Simulation summary

crystal  symmetry  case  method  remark  result  experiment
RbAuF6  R-3  -  MGGAC  doubtful  effective mass of electrons 5.10 m_0  -
Pd-Pt-Cu compound Pd₂Pt₂Cu  Cmcm, no. 63  -  SevenNet-0 (machine-learned potential)  -  G_VRH 47.34 GPa; Hill-averaged Young's modulus 130.9 GPa; ν_VRH 0.383; polycrystalline longitudinal sound velocity 4.074 km/s; polycrystalline transverse sound velocity 1.778 km/s; Θ_D (elastic) 243.6 K  -
Hf-Ga compound Hf₃Ga₂  P4/mbm, no. 127  +3% biaxial strain in the (001) plane  DFT (r2SCAN)  -  unit-cell parameter a 7.442 Å; lattice parameter c 3.478 Å; theoretical density 11.64 g/cm³; mean nearest-neighbour (NN) spacing 2.714 Å; minimum first-shell distance around Ga 2.571 Å; maximum first-shell bond length around gallium 2.956 Å  -
SnSi₄C₃Ge₂  Imm2, no. 44  +1% biaxial strain in the (100) plane, other dimensions held  rev-vdW-DF2  -  N(E) within ~0.2 eV of E_F 0.170 states/eV per atom; elastic strain energy 0.991 meV per atom; average in-plane stress (tensile positive) 1.048 GPa  -
Nb6AlGa  Pm-3  -  r²SCAN+SOC  -  heat of formation -0.2 eV/atom  -
Pb₅ZnS₃Te₃  P3m1, no. 156  -  evGW0@r²SCAN  -  strong-absorption onset (α = 10 μm⁻¹) 1.770 eV; optical reflectivity at a wavelength of 589 nm 49.11 %; real refractive index (589 nm) 5.359; extinction coefficient κ (λ = 589 nm) 1.299; real refractive index (193 nm) 1.179; extinction coefficient κ (λ = 193 nm) 1.832  -
C₂₂H₁₄N₂  P2₁/c, no. 14  at 2 GPa  non-SCC DFTB+LJ (tight binding)  doubtful  effective mass of electrons 6.68 m_0  -
LuRu₂GeC  Cmcm, no. 63  -  PET-OMat-S (machine-learned potential)  -  softest optical mode frequency at q = 0 (negative if unstable) 75.88 cm^-1  -
MnNiV2O7  C2  -1.5% uniaxial strain along [001]  hybrid DFT (HSE06)  not the ground state; doubtful: it relaxed to a cell whose proportions differ from the given one's by over 8%  largest on-site spin moment 4.358 μ_B; elastic strain energy 0.824 meV per atom; axial stress under uniaxial loading (tensile positive) -1.450 GPa  -
lutetium copper oxide (LuCuO₂)  R-3m, no. 166  -  DFT (PBEsol)  -  heat of formation -2.4 eV/atom  -
SnSSe  C2/m, no. 12  -  rev-vdW-DF2  -  heat of formation -0.4 eV/atom  -
LiNbO3-type ZnSnO3  R3c  +3.6% uniaxial strain along [1-100]  rigid-ion Morse (force field)  -  average volume per atom 11 Å³/atom  -
MgAt₂  I-42d, no. 122  -  r²SCAN+rVV10  doubtful: it includes the strain energy of another functional's geometry  heat of formation -1.1 eV/atom  -
magnesium aluminium oxide  R3m, no. 160  -3.6% uniaxial strain along [11-20], other dimensions held  hybrid DFT (HSE06)  -  mean nearest-neighbour (NN) spacing 1.874 Å; minimum first-shell distance around Al 1.781 Å; maximum first-shell bond length around aluminum 2.021 Å  -
Mn-Co-Pd compound Mn₂CoPd₉  I4/mmm, no. 139  I4/mmm order with 56% unlike pairs  DFT (PBEsol)  -  total magnetic moment per atom 1.0 Bohr magnetons per atom  -
barium silver manganese selenide (BaAg₂MnSe₄)  I222, no. 23  on the lattice of BaAg2MnS4  DFT (PBEsol)  -  mean nearest-neighbour (NN) spacing 2.451 Å; mean distance d_avg of the 3 nearest atoms from the Se site 2.474 Å  -
thallium nickel chloride (Tl₂NiCl₅)  I4mm, no. 107  -  r²SCAN+SOC  -  total magnetic moment per atom 0.1 Bohr magnetons per atom  -
Mg₆S₅Te  C2, no. 5  -  PET-OMat-S+D3(BJ) (machine-learned potential)  -  K_0 55 GPa  -
tricalcium tellurate  R-3, no. 148  -  DFT (LDA)  -  calculated minimum direct energy gap 4.130 eV  -
rubidium lithium aluminum hydride (RbLi₃Al₄H₄)  Pm, no. 6  -  PET-OMAD-S (machine-learned potential)  -  softest optical mode frequency at q = 0 (negative if unstable) -156.8 cm^-1  -
cesium vanadium chloride (CsVCl₆)  F-43m, no. 216  -  MS-B86bl  -  heat of formation -1.2 eV/atom  -
Li₁₂As₂BiP  Imm2, no. 44  -3.6% uniaxial strain along [010], other dimensions held  r²SCAN+D4  doubtful  harmonic average of the effective mass of holes over crystal directions 0.448 m_0  -
Sc₂B₃N₅  I-4m2, no. 119  -  MACE-MPA-0 (machine-learned potential)  -  heat of formation -0.9 eV/atom  -
D019 trititanium aluminide  -  -  DFT (r2SCAN)  -  unit-cell parameter a 5.746 Å; lattice parameter c 4.631 Å; theoretical density 4.278 g/cm³; mean nearest-neighbour (NN) spacing 2.809 Å; minimum first-shell distance around Ti 2.804 Å; maximum first-shell bond length around titanium 2.943 Å  a = 5.77, c = 4.62 Å (DO19), density 4.2 g/cm³